DFT-r2SCAN gives Hf2ZrGa (space group P4/mmm) a R(450 nm) of 53 %, a R(550 nm) of 59 %, a R(633 nm) of 62 % and a R(650 nm) of 61 %.

DFT-r2SCAN predicts that Ca3Au3Ga8 (space group C2/m) has a R(450 nm) of 60 %, a R(550 nm) of 62 %, a R(633 nm) of 66 % and a R(650 nm) of 66 %.

DFT-r2SCAN gives SrY4Al5 (space group P4/mmm) a R(450 nm) of 58 %, a R(550 nm) of 60 %, a R(633 nm) of 60 % and a R(650 nm) of 61 %.

DFT-r2SCAN gives CaIr3P2 (space group C2/m) a R(450 nm) of 46 %, a R(550 nm) of 46 %, a R(633 nm) of 48 % and a R(650 nm) of 49 %.

DFT-r2SCAN predicts that Ca5MgZn2 (space group I4/mcm) has a R(450 nm) of 79 %, a R(550 nm) of 78 %, a R(633 nm) of 80 % and a R(650 nm) of 79 %.

DFT-r2SCAN gives BaGa2H2 (space group P-3m1) a R(450 nm) of 41 %, a R(550 nm) of 39 %, a R(633 nm) of 39 % and a R(650 nm) of 39 %.

DFT-r2SCAN predicts that CaAuScSe3 (space group P21/m) has a R(450 nm) of 36 %, a R(550 nm) of 33 %, a R(633 nm) of 32 % and a R(650 nm) of 32 %.

DFT-r2SCAN predicts that Hf3B2Bi (space group P63/mmc) has a R(450 nm) of 46 %, a R(550 nm) of 53 %, a R(633 nm) of 58 % and a R(650 nm) of 59 %.

DFT-r2SCAN gives CaCePt4 (space group F-43m) a R(450 nm) of 53 %, a R(550 nm) of 54 %, a R(633 nm) of 58 % and a R(650 nm) of 58 %.

DFT-r2SCAN gives VCo6Si (space group P4/mmm) a R(450 nm) of 58 %, a R(550 nm) of 65 %, a R(633 nm) of 65 % and a R(650 nm) of 66 %.

DFT-r2SCAN predicts that Sc3HfPt2 (space group Pmc21) has a R(450 nm) of 41 %, a R(550 nm) of 49 %, a R(633 nm) of 50 % and a R(650 nm) of 50 %.

DFT-r2SCAN gives Ca2Ag3Sn4 (space group Fmmm) a R(450 nm) of 64 %, a R(550 nm) of 71 %, a R(633 nm) of 73 % and a R(650 nm) of 73 %.

DFT-r2SCAN predicts that ScHfGa6 (space group P4/mmm) has a R(450 nm) of 66 %, a R(550 nm) of 61 %, a R(633 nm) of 60 % and a R(650 nm) of 60 %.

DFT-r2SCAN gives CaMgPb (space group Pnma) a R(450 nm) of 61 %, a R(550 nm) of 63 %, a R(633 nm) of 56 % and a R(650 nm) of 56 %.

DFT-r2SCAN predicts that Ca2PtZn3Ge4 (space group P-4m2) has a R(450 nm) of 51 %, a R(550 nm) of 50 %, a R(633 nm) of 54 % and a R(650 nm) of 56 %.

DFT-r2SCAN predicts that Ho2Ni2Sn (space group P4/mbm) has a R(450 nm) of 53 %, a R(550 nm) of 53 %, a R(633 nm) of 57 % and a R(650 nm) of 57 %.